Calculated properties

Q: What does DFT (PBE) give for ErNiGe3 [Cmmm, no. 65]?
A: The formation enthalpy is -0.55 eV per atom.